Calculated properties

Task: estimate the r²SCAN result for an O atom (bonded to 1 In, 1 Ga and 2 Zn at 1.90 to 2.12 Å) in InGaZnO4 (amorphous, low density, 5.53 g/cm³) (defect-free, quenched sample 7) (remark: such values missed their lab check; a learned potential made the glass).
Answer: nuclear quadrupole coupling constant C_Q of ¹⁷O -1.65 MHz and η (EFG) 0.53

Q: What does rev-vdW-DF2//r2SCAN+rVV10 give for the etch step (*O)3Sn(OH) + HF(g) + H2O(g) → (*O)3SnF + H2O(g) + H2O(g) (HF replacing OH, with H2O as the proton's relay; Sn in place of the reacting Si atom) on α-cristobalite SiO2(101) with 4.9 single silanols per nm² (1.63 nm² cell) (remark: not checked against measurements)?
A: The net energy change from isolated reactants to isolated products is -0.07 eV, the reaction energy from separated reactants to adsorbed products is -1.36 eV and the energy change on desorption of both gaseous product molecules is 1.29 eV.